Computed values

crystal & symmetry & system & theory & remark & result \\
\hline
amorphous InGaZnO_x (In/Ga/Zn molar ratio 1/2/1) & - & H on metal at an O vacancy holding one H (charge -1; with two electrons trapped on metals) & r²SCAN & such values missed their lab check, which had only other elements; a learned potential made the glass; some sites may ionize in a larger cell; some sites aren't minima in HSE06; some sites include a lasting rearrangement of the glass; most sites are probably less stable than at charge +1 & size of the quadrupole coupling C_Q of ²H (mean over 28 sites) 0.069 MHz; size of the quadrupole coupling C_Q of ²H (lowest of 28 sites) 0.029 MHz; size of the quadrupole coupling C_Q of ²H (highest of 28 sites) 0.089 MHz; scatter (1σ) of the size of the quadrupole coupling C_Q of ²H (over 28 sites) 0.015 MHz; size of the quadrupole coupling C_Q of ²H (mean over the 4 sites where it's bonded to 1 Ga) 0.078 MHz; size of the quadrupole coupling C_Q of ²H (mean over the 5 sites where it's bonded to 2 Ga) 0.078 MHz \\
NH₂/H-terminated Si(100)-(2×1) (one of each per dimer, all NH₂ on the same side of the dimer row) & - & band of the N-C stretch of CH2 bonded to C and N (mixed with the N-C stretch of CH3 bonded to N; the higher in wavenumber of 2 such; 3 modes per cell) at the reacting site after the step N-H* + Hf(NEtMe)4 → N-Hf(NEtMe)3* + HNEtMe, slab model with a cell area of 1.2 nm² & rev-vdW-DF2 & the product may have lower forms & harmonic wavenumber (intensity-weighted mean) 1147 cm-1 \\
TiSi₂(001) (Strukturbericht C54, clean surface) & - & surface Si atom (bonded to 4 Ti, and to Si of the adsorbate; 0.1 Å above the adsorbate-free surface's top heavy atom) beside reacted SiMe3(OMe) (split into C3H9Si (on Si and Ti) and CH3O (on Ti)), surface concentration Γ = 0.64 nm⁻² & r²SCAN ΔSCF on r²SCAN+rVV10 geometries & its lab check passed, but had no case like this; the thin slab distorts; the surface is metastable, as it has a lower form; other products may be lower & core-level Si 2p3/2 binding energy (from the Fermi level, calibrated to one measured line) 99.14 eV; core-level Si 2p3/2 binding-energy shift (relative to the substrate's own line) 0.17 eV; initial-state part of the Si 2p3/2 shift (relative to the substrate's own line) 0.30 eV; final-state (screening) part of the Si 2p3/2 shift (relative to the substrate's own line) -0.13 eV \\
the reaction AlH(CH3)2I* → Al(CH3)2I* + H* on Al/Cu-terminated θ-CuAl2(101) & - & - & harmonic transition-state theory on optB88-vdW//rev-vdW-DF2 & the same calculation in rev-vdW-DF2 missed its lab check on barriers; a bond is so stretched that an adsorbate may be little more than its pieces; the barrier may be far too high, as the path may not begin at the reactant's lowest pose; the path may not begin at the reactant's pose; no saddle was found on the path & log10 of the forward rate constant in s⁻¹ (200 °C) 10.1; log10 of the forward rate constant in s⁻¹ (300 °C) 10.8; log10 of the forward rate constant in s⁻¹ (400 °C) 11.2 \\
HfO2 & Pca21 & Mg on Hf's site next to Sc on Hf's site, charge 0, spin 1/2, about C1 symmetry, nucleus: Hf with 7 O at 2.03 to 2.26 Å, 4.61 Å from the atom with the most spin & HSE06 & a lower, rearranged state exists; the electron may be partly the host's own; the isotropic part lacks core polarization & principal ¹⁷⁷Hf hyperfine value (smallest in size) 2.80 MHz; principal ¹⁷⁷Hf hyperfine value (middle in size) 2.88 MHz; principal ¹⁷⁷Hf hyperfine value (largest in size) 6.95 MHz \\
amorphous InGaZnO_x (In/Ga/Zn molar ratio 1/4/1) & - & O atom (neighbours Ga at 1.88 Å (which has 4 O), Ga at 1.90 Å (4 O), Ga at 1.95 Å (2 O); 3.16 Å from the defect) at an O vacancy holding one H (charge -1; as H on metal; the missing O was bonded to 3 Ga; nearest metals Ga at 1.5 Å, Ga at 2.1 Å, Ga at 2.4 Å, Ga at 3.7 Å and Ga at 3.8 Å) & LAK on r²SCAN geometries & such values missed their lab check; a learned potential made the glass; metals trap two of the electrons, and in HSE06 such forms are almost never as stable as charge +1 & quadrupole coupling C_Q of ¹⁷O 5.63 MHz; field-gradient asymmetry η 0.73 \\
a free-standing (100) film of 4 cation layers cut from polar orthorhombic (Pca21) ZrO2 & - & polar axis c, with 2 H2O taken up on each face per 26 Å² cell & r²SCAN+rVV10 & this method missed its lab check; the bare film is only metastable & energy change from the bare film (per H2O taken up, negative if favorable) -1.790 eV \\
hydroxylated rutile SnO2(110), with 4.7 terminal OH and 4.7 bridging OH per nm² & - & Zn atom (bonded to 5 O and Sn of the surface) of the adsorbed product of the step O-H* + O-ZnEt* → (O)2Zn* + C2H6 (earlier: ZnEt2 binds at O-H and loses Et as C2H6), coverage 0.78 per nm² & HSE06 ΔSCF on r²SCAN+rVV10 geometries & not checked against measurements; the product may have lower forms & core-level Zn 2p3/2 binding-energy shift (relative to Zn bonded to 2 C in gaseous ZnEt2) -0.35 eV \\
hydrogen interstitial near the interface of nitrided SiO₂ on polar 4H-SiC surfaces & - & 0.2 Å into the amorphous SiO2 from interface 2, the C face, (000-1), of 4H-SiC against nitrided SiO2, bonded to 1 N at charge +1, bonded to 1 C at charge -1, Fermi level at the VBM of 4H-SiC, against H2 molecules & HISS & one site in one model; not checked against measurements & formation energy (charge +1) -1.94 eV \\
the reaction 4 Zn(C2H5)2(g) + WOF4(g) → W(s) + 4 Zn(C2H5)F(g) + 7/2 C2H4(g) + CO(g) + 3 H2(g) & - & - & rev-vdW-DF2 & this method missed its lab check, putting depositions too far uphill & electronic reaction energy 5.15 eV; reaction free energy with each gas at 1 bar (200 °C) 0.13 eV; reaction free energy with each gas at 1 bar (300 °C) -0.75 eV; reaction free energy with each gas at 1 bar (400 °C) -1.62 eV \\
Be-substituted Si₃Ge (P-4m2, 2.08% of Si atoms replaced, dopant density 7.5×10²⁰ cm⁻³) & - & ordered alloy, neutral dopant supercell, mm2 site bonded to 2 Si and 2 Ge, cell not relaxed after doping (undoped r2SCAN lattice), no spin-orbit & r²SCAN & not checked against measurements; another form is close in energy, and other methods may prefer it & Fermi level below the valence band edge (undoped host with as many holes in jellium) 0.427 eV \\
reaction NiCl* → Ni* + Cl* on Ni-terminated δ-Ni2Si(100) (axes b < a < c) precovered with 15.3 Si per nm² & - & periodic surface cell of 1.05 square nanometres & RPBE//rev-vdW-DF2 & the barrier may be far too high, as the path may not begin at the reactant's lowest pose & reverse activation barrier from the separately adsorbed products 0.86 eV; energy of the transition state less that on the clean surface, both relative to the gas 0.24 eV \\
β-Si₃N₄(0001) (6.0 NH₂/nm², 6.0 NH/nm²) & - & Si atom (in a molecule with no bond to the surface; bonded to 2 H and 2 N) of intact adsorbed SiH2(NHtBu)2, surface concentration Γ = 0.67 nm⁻² & HSE06 ΔSCF on r²SCAN+rVV10 geometries & its lab check passed, but had no case like this & core-level Si 2p3/2 binding energy (from the vacuum level of the adsorbate-free surface, calibrated to one measured line) 105.19 eV; core-level Si 2p3/2 binding-energy shift (relative to the substrate's own line) 0.51 eV \\
previously adsorbate-free (110) face of rutile-structure GeO₂ loaded with 0.9 HCl per square nanometer & - & in-plane supercell area: 1.07 nm2 & r²SCAN+rVV10 & from a provisional projection; sensitive to the slab's thickness & mean ICOHP of the intact back bonds to Ge before the modification (surface O bonded to 1 H of the added atoms) -7.64 eV; mean ICOHP of the intact back bonds to Ge after the modification (surface O bonded to 1 H of the added atoms) -5.20 eV \\
amorphous-phase In₂O₃ & - & O atom (bonded to 4 In at 2.13 to 2.29 Å) (the lower in coupling of 2 such), quenched sample no. 7, free of defects & r²SCAN with semicore states & such values missed their lab check; a learned potential made the glass & quadrupole coupling C_Q of ¹⁷O -1.98 MHz \\
pristine copper (111) substrate & - & Si atom (bonded to 4 O) of intact adsorbed Si(OMe)4, surface concentration Γ = 1.14 nm⁻² & r²SCAN on r²SCAN+rVV10 geometries & the hole is probably overscreened in this small cell & Bader charge of Si (with the core hole, counting its charge) 3.37 e; adsorbate's gain of Bader electrons with the core hole (which overstates the charge transfer) 0.37 \\
Hf incorporated at one Si lattice site in the surface plane of CoSi₂(110) with mixed Co–Si termination & - & - & r²SCAN+rVV10 on rescaled rev-vdW-DF2 geometries & the same calculation in rev-vdW-DF2 missed its lab check on pure metals & substitution energy (Hf taken from solid Hf, Si returned to solid Si) -0.03 eV; segregation energy (from the like site 3.8 Å deep, negative if this site is favored) -0.54 eV \\
the reaction iPr-amd* → CH3CH(CH3)NCCH3* + CH3CH(CH3)N* on Al/Cu-terminated η2-CuAl(001) (axes b < c < a) & - & iPr-amd: N,N'-diisopropylacetamidinate & RPBE//rev-vdW-DF2 & not checked against measurements & reaction energy (each species adsorbed separately) 0.15 eV \\
HfO₂ (amorphous) on MoS₂ (monolayer) & - & added Cl atom (bonded to 3 Mo at 2.50 to 2.81 Å; 1.2 Å into the monolayer MoS2 from the interface) at Cl on S's site with added H (charge 0; spin moment 2 μB; 0.5 Å into the monolayer MoS2 from the interface) in a stack & HSE06 ΔSCF on HSE06+D3(BJ) geometries & atoms' shifts narrowly missed their lab check; one small model of the interface; the mean of any spin-split line & core-level Cl 2p3/2 binding energy (from the valence band maximum of monolayer MoS2, calibrated to one measured line) 196.90 eV \\
amorphous ternary oxide containing indium and gallium in a mole ratio of 1 to 1 & - & O atom (bonded to 1 In and 2 Ga; 3.72 Å from the defect) (the higher in coupling of 2 such) at interstitial H (charge -1; as a hydroxyl; nearest metals In at 2.4 Å, Ga at 2.6 Å, In at 2.8 Å, Ga at 3.1 Å and Ga at 3.3 Å) & r²SCAN & such values missed their lab check; a learned potential made the glass; metals trap two of the electrons, and in HSE06 such forms are almost never as stable as charge +1 & quadrupole coupling C_Q of ¹⁷O 4.72 MHz; field-gradient asymmetry η 0.46 \\
amorphous InGaZnO_x (In/Ga/Zn molar ratio 5/1/6) & - & Zn atom (bonded to 5 O at 1.95 to 2.29 Å), quenched sample no. 7, free of defects & LAK on r²SCAN geometries & such values missed their lab check; a learned potential made the glass & quadrupole coupling C_Q of ⁶⁷Zn -27.2 MHz \\
BSG (Si₃₀B₈O₇₂, B:Si = 4:15) & - & one H2O molecule, at one cell's bottleneck, in a ring of 8 Si, 2 B and 10 O atoms, centred 2.24 Å from the nearest atom of the undisturbed glass, closest contact H to O 2.07 Å & r²SCAN+rVV10 & the glass is a bond-switching model & length of the hop over the barrier 3.1 Å; largest net move of an atom of the glass in the hop over the barrier 0.4 Å; barrier of that single hop from its shallower side (at coarser settings) 0.29 eV; barrier of that single hop from its deeper side (at coarser settings) 0.46 eV \\
R3m InGaZnO₄ with 11.1% of the Ga atoms replaced by Te (1.4×10²¹ cm⁻³) & - & crystal with separate Ga and Zn layers, neutral dopants in a periodic supercell, undoped r2SCAN lattice parameters, C_s site symmetry, without SOC & HSE06 on r²SCAN geometries & not checked against measurements; another form is close in energy, and other methods may prefer it; one dopant per cell can't show mixed charge states & number of free carriers per dopant in the host's bands 0.00 \\
interstitial H near the interface of pseudomorphic Al0.25Ga0.75As on GaAs(001) & - & 7.0 Å into the GaAs from interface 2, bonded to 1 As + 1 Ga at charge +1, bonded to 1 Ga at charge -1 & HSE06 & one site in one model; a metastable level; this method missed its lab check & vertical level above valence band of GaAs (charge +1 to 0) 1.47 eV; relaxation energy after the vertical transition (charge +1 to 0) 0.24 eV; vertical level above valence band of GaAs (charge 0 to +1) 0.88 eV; relaxation energy after the vertical transition (charge 0 to +1) 0.36 eV; mass-weighted displacement ΔQ between the charge states (+1/0) 2.9 amu^½ Å \\